At the a mean-field microkinetic model on r2SCAN+rVV10//rev-vdW-DF2 (worse than guessing on published processes) level, thermal ALD of Mo on Mo(110) from MoHCp(CO)3, then N2H4 (doses: 10 Pa for 2 s then 100 Pa for 10 s, with 5 s purges) (remark: this model missed its lab check; the model has no sink for the precursor's carbon, so any that stays limits growth; saturation is unsure, as dense layers rebuild the surface; self-limited growth, with solid C favoured) shows a net Mo growth per cycle (400 °C) of 0.39 atoms/nm². At the a mean-field microkinetic model on rev-vdW-DF2 (worse than guessing on published processes) level, thermal ALD MoSi2 (substrate: hexagonal MoSi2(10-11), termination: Si, pulse order: MoF6, SiH3Cl) (doses: 10 Pa for 2 s then 100 Pa for 10 s, with 5 s purges) (remark: this model missed its lab check; some by-products' volatility is assumed; saturation is unsure, as dense layers rebuild the surface; no growth of MoSi2; that may be false, as this functional puts deposition too far uphill) shows a net Mo growth per cycle (100 °C) of 0.00 atoms/nm² and a net Si growth per cycle (100 °C) of 0.00 atoms/nm². According to a mean-field microkinetic model on optB88-vdW//rev-vdW-DF2 (worse than guessing on published processes), thermal ALD of Mo3Si on Si-terminated Mo3Si(110) from MoF6, then SiH4, then H2 (doses: 10 Pa for 2 s then 100 Pa for 10 s then 100 Pa for 10 s, with 5 s purges) (remark: this model missed its lab check; some by-products' volatility is assumed; saturation is unsure, as dense layers rebuild the surface; self-limited growth, off the film's composition) has a net Mo growth per cycle (100 °C) of 2.5 atoms/nm² and a net Si growth per cycle (100 °C) of 5.1 atoms/nm².